crystal; symmetry; theory; formation energy [eV/atom]
CuIn5Se8; F-43m; r2SCAN+rVV10; -0.6
MnCaTeO6; P-31c; r2SCAN+U; -2.1
C16H10BrFO; P-1; r2SCAN+rVV10; -0.1
Al2Zn3Ca3; Pnma; DFT (r2SCAN); -0.3
La8P3Te4S; R-3m; r2SCAN+rVV10; -2.0
C10H18FNO3; P21; r2SCAN+rVV10; -0.4
Co2HfSi; Cmcm; DFT (r2SCAN); -0.6
Ru5Mg2SiP2; P4/mbm; DFT (r2SCAN); -0.6
AlTaZrC; P63mc; DFT (r2SCAN); -0.7
Al3Ti12Si; Pmmm; DFT (r2SCAN); -0.3
MnVZr; Amm2; DFT (r2SCAN); -0.1
CoRh2TiO6; R3; r2SCAN+U; -1.7
Ga6ZrY; P4/mmm; DFT (r2SCAN); -0.5
Cu5Pt5B2; F-43m; DFT (r2SCAN); -0.2
Co6FeMn5; Cmmm; DFT (r2SCAN); -0.1
ordered Ba0.5Ca0.5Al2; P-3m1; DFT (r2SCAN); -0.3
Sn7In5; Pmm2; DFT (r2SCAN); 0.1
PtBi2AgO6; R3; DFT (r2SCAN); -0.8
ErPbTlCl6; P-31c; r2SCAN+rVV10; -1.9
UCe2As2N2; C2/m; DFT (r2SCAN); -1.6
CsCl-type ZnLu; -; DFT (r2SCAN); -0.4
Zn9Ni3Sc; C2/m; DFT (r2SCAN); -0.3
SrAgAl3; Cmcm; DFT (r2SCAN); -0.3
Ga4CuPd3Sr2; P-4m2; DFT (r2SCAN); -0.6